DFT results

We ran rev-vdW-DF2//r2SCAN+rVV10 on the reaction Al* + HfCl4(g) → [1 Hf in Al's place, with 1 Cl adsorbed]* + AlCl3(g) at a top Al atom (originally bonded to 3 O) on a-Al₂O₃ surface, no adsorbates (1.11 nm² cell) (remark: not checked against measurements; one patch of a glass that a learned potential made) and found that its reaction energy of the conversion is -0.05 eV.